First-principles data

With HSE06, we obtain for VOF (vanadium(III) oxyfluoride) in Pnma, no. 62 (temperature: 300) a four-phonon scattering fraction for heat-carrying phonons at room temperature (BTE, HSE06) of 4.1 % and a thermal-conductivity-weighted median phonon mean free path at room temperature from HSE06 BTE calculations of 35.2 nm.
Calculations on AlGeSi3Te in R-3m with HSE06 with spin-orbit coupling where it matters, over all directions yield a conduction-band effective mass of 0.41 m_e.
Calculations on Zn8(NH2)8ClF7 in P1, no. 1 with r2SCAN, of the electrons alone, at long wavelengths yield a n_max − n_min of 0.037 and a refraction index of 1.525.
With r²SCAN, we obtain for CuGe2P3 in Cc, no. 9 a modulus of rigidity (G) of 59 GPa and a Young's modulus of 146 GPa.
With DD-r2SCANH with spin-orbit coupling, we obtain for Mg3GeSb4(BF4)4F18 in P1, no. 1 a calculated band gap of 8.49 eV.
Calculations on Cd4TeSeS2 in I-42m, no. 121 with an optimally tuned hybrid with spin-orbit coupling yield a calculated band gap of 1.96 eV.
Calculations on Cd3Ga2As2Se2S in Pmn21, no. 31 with r²SCAN yield a magnetization M of 0.00 Bohr magnetons per atom.
Calculations on Pr4BiPdTe3 in R3m, no. 160 with r2SCAN+rVV10 yield a modulus of rigidity (G) of 25 GPa and a Young's modulus of 67 GPa.
Calculations on Tl4RaSe7 in Pc (no spin) with r2SCAN+rVV10 yield a mass per unit volume of 7.02 g/cm3 and a cohesive energy (E_coh) of 3.08 eV atom⁻¹.
Calculations on Zr8Ta3SbO26 in Pnc2, no. 30 with r²SCAN yield a calculated band gap of 3.21 eV.
Calculations on Sr2SnO4 in P42/ncm with r²SCAN yield an E_form of -2.65 eV atom⁻¹.
With r2SCAN+rVV10, we obtain for the (010) surface of TiP2O7 (titanium diphosphate) in Pc, no. 7 an E_surf of 0.74 J/m2.